First-principles data

With HSE06 on r²SCAN geometries, we obtain for an In atom (bonded to 6 O at 2.05 to 2.42 Å) in amorphous InGaZnO4 (cooled at 3 K/ps) (defect-free, quenched sample 3) (remark: such values missed their lab check, which had only other elements; a learned potential made the glass) a ¹¹⁵In C_Q of 290 MHz.